Calculations on Rh₃MgB in C2 with SCAN+rVV10 yield a density of states within about 0.4 eV of the Fermi energy of 0.613 states/eV per atom.